r²SCAN gives wurtzite AlN alloyed with Sc at 33.3% of the cation sites ((0001) film, -1% biaxial strain, one Al32Sc16N48 SQS, single-domain) (remark: not checked against measurements) a piezoelectric constant e33 of 2.06 C/m2, a piezoelectric constant e31 of -0.74 C/m2, a piezoelectric constant e15 of -0.30 C/m2 and an effective thin-film piezoelectric coefficient e31,f of -1.88 C/m2. optB88-vdW//rev-vdW-DF2 gives RuO4* on O-precovered Ru(0001), 5.9 O nm⁻² (surface cell area 1.02 nm²) (remark: the same calculation in rev-vdW-DF2 missed its lab check on clean surfaces; a bond is so stretched that an adsorbate may be little more than its pieces; an adsorbed state may be short-lived; a ligand has nearly left the adsorbed molecule) an adsorption energy E_ads (negative = bound) of -3.42 eV.